compound & symmetry & functional & result \\
\hline
K2Zr(NH2)6 & R-3c & r2SCAN meta-GGA & rms displacement along one axis at 298 K (K) 0.195 Å; rms displacement along one axis at 298 K (Zr) 0.115 Å; rms displacement along one axis at 298 K (N) 0.167 Å; rms displacement along one axis at 298 K (H) 0.207 Å \\
Ba2Sr(BO3)2 & C2/m & r2SCAN meta-GGA & rms displacement along one axis at 298 K (Ba) 0.095 Å; rms displacement along one axis at 298 K (Sr) 0.086 Å; rms displacement along one axis at 298 K (B) 0.085 Å; rms displacement along one axis at 298 K (O) 0.108 Å \\
SrMo2O4(AsO4)2 & P2_1/c & r2SCAN meta-GGA & rms displacement along one axis at 298 K (Sr) 0.130 Å; rms displacement along one axis at 298 K (Mo) 0.082 Å; rms displacement along one axis at 298 K (As) 0.080 Å; rms displacement along one axis at 298 K (O) 0.107 Å \\
Sc3AlO6 & Cmc21 & r2SCAN meta-GGA & rms displacement along one axis at 298 K (Sc) 0.065 Å; rms displacement along one axis at 298 K (Al) 0.064 Å; rms displacement along one axis at 298 K (O) 0.074 Å \\
LiGaCl4 & P21/c & r2SCAN meta-GGA & rms displacement along one axis at 298 K (Li) 0.222 Å; rms displacement along one axis at 298 K (Ga) 0.161 Å; rms displacement along one axis at 298 K (Cl) 0.187 Å \\
MnAlSi & Pnma & r2SCAN meta-GGA & rms displacement along one axis at 298 K (Mn) 0.051 Å; rms displacement along one axis at 298 K (Al) 0.063 Å; rms displacement along one axis at 298 K (Si) 0.064 Å \\
GeS2 & I-42d & r2SCAN meta-GGA & rms displacement along one axis at 298 K (Ge) 0.105 Å; rms displacement along one axis at 298 K (S) 0.123 Å \\
Sr2SnO4 & Pbam & r2SCAN meta-GGA & rms displacement along one axis at 298 K (Sr) 0.076 Å; rms displacement along one axis at 298 K (Sn) 0.063 Å; rms displacement along one axis at 298 K (O) 0.080 Å \\
Mg2MnF6 & P-31m & r2SCAN+U & rms displacement along one axis at 298 K (Mg) 0.083 Å; rms displacement along one axis at 298 K (Mn) 0.081 Å; rms displacement along one axis at 298 K (F) 0.097 Å \\
beta-NaFeO2-type ZnGeN2 & - & r2SCAN meta-GGA & rms displacement along one axis at 298 K (Zn) 0.069 Å; rms displacement along one axis at 298 K (Ge) 0.054 Å; rms displacement along one axis at 298 K (N) 0.064 Å \\
Sr(NO3)2 & Pa-3 & r2SCAN meta-GGA & rms displacement along one axis at 298 K (Sr) 0.118 Å; rms displacement along one axis at 298 K (N) 0.123 Å; rms displacement along one axis at 298 K (O) 0.149 Å \\
LiBa2GaS4 & P2_1/m & r2SCAN+rVV10 & rms displacement along one axis at 298 K (Li) 0.133 Å; rms displacement along one axis at 298 K (Ba) 0.114 Å; rms displacement along one axis at 298 K (Ga) 0.095 Å; rms displacement along one axis at 298 K (S) 0.119 Å \\
Cd3SeS2 & Fdd2 & r2SCAN+rVV10 & rms displacement along one axis at 298 K (Cd) 0.142 Å; rms displacement along one axis at 298 K (Se) 0.129 Å; rms displacement along one axis at 298 K (S) 0.125 Å \\
ScZr3Sb2 & I4mm & r2SCAN meta-GGA & rms displacement along one axis at 298 K (Sc) 0.088 Å; rms displacement along one axis at 298 K (Zr) 0.091 Å; rms displacement along one axis at 298 K (Sb) 0.078 Å \\
Sc4GeSe3 & I4/mmm & r2SCAN meta-GGA & rms displacement along one axis at 298 K (Sc) 0.088 Å; rms displacement along one axis at 298 K (Ge) 0.076 Å; rms displacement along one axis at 298 K (Se) 0.079 Å \\
Ba2La2Se5 & Cmce & r2SCAN+rVV10 & rms displacement along one axis at 298 K (Ba) 0.104 Å; rms displacement along one axis at 298 K (La) 0.094 Å; rms displacement along one axis at 298 K (Se) 0.102 Å \\
YFe2Ge2 & I4/mmm & r2SCAN meta-GGA & rms displacement along one axis at 298 K (Y) 0.076 Å; rms displacement along one axis at 298 K (Fe) 0.081 Å; rms displacement along one axis at 298 K (Ge) 0.077 Å \\
AlSiO3 & P-31m & r2SCAN meta-GGA & rms displacement along one axis at 298 K (Al) 0.059 Å; rms displacement along one axis at 298 K (Si) 0.054 Å; rms displacement along one axis at 298 K (O) 0.064 Å \\
MnPt2 & I4_1/amd & r2SCAN meta-GGA & rms displacement along one axis at 298 K (Mn) 0.072 Å; rms displacement along one axis at 298 K (Pt) 0.064 Å \\
VN & I41md & r2SCAN meta-GGA & rms displacement along one axis at 298 K (V) 0.041 Å; rms displacement along one axis at 298 K (N) 0.053 Å \\
RbHoS2 & R-3m & r2SCAN+rVV10 & rms displacement along one axis at 298 K (Rb) 0.120 Å; rms displacement along one axis at 298 K (Ho) 0.084 Å; rms displacement along one axis at 298 K (S) 0.090 Å \\
beta-Y2NCl3 & - & r2SCAN meta-GGA & rms displacement along one axis at 298 K (Y) 0.093 Å; rms displacement along one axis at 298 K (N) 0.096 Å; rms displacement along one axis at 298 K (Cl) 0.111 Å \\
4Ha-NbSe2 & - & r2SCAN+rVV10 & rms displacement along one axis at 298 K (Nb) 0.077 Å; rms displacement along one axis at 298 K (Se) 0.084 Å \\
La3Os2O10 & C2/m & r2SCAN meta-GGA & rms displacement along one axis at 298 K (La) 0.079 Å; rms displacement along one axis at 298 K (Os) 0.059 Å; rms displacement along one axis at 298 K (O) 0.086 Å \\